Calculated properties

monoclinic Cl$_{2}$HgSb$_{2}$Se$_{2}$ (space group No. 12), under biaxial strain of +2.4% in the (001) plane
functional: GW (G0W0@PBE)
theoretical smallest direct gap: 1.756 eV

tetragonal InN$_{4}$Sc$_{2}$Y (space group No. 99)
functional: DFT (r2SCAN)
hole mass (harmonic mean over directions): 0.415 m_e